DFT-r2SCAN predicts that an O atom (bonded to 3 Ga; 2.97 Å from the defect) at an O vacancy (charge 0; the missing O was bonded to 3 Ga; nearest metals Ga at 1.5 Å, Ga at 1.6 Å, Ga at 2.1 Å, Ga at 3.3 Å and Ga at 3.4 Å) in a-In-Ga-O (cation ratio In:Ga = 1:5) (remark: such values missed their lab check; a learned potential made the glass) has a quadrupole coupling C_Q of ¹⁷O of 5.52 MHz and a field-gradient asymmetry η of 0.20.